Calculated properties

Compound, Symmetry, Functional, Energy of formation [eV per atom]
SrPdNi4, P-6m2, GGA-PBEsol, -0.05